DFT results

PBEsol+DMFT run on θ-MnN (No. 139), under uniaxial strain of +3% in the [110] direction finished: calculated bandgap energy = 0.0 eV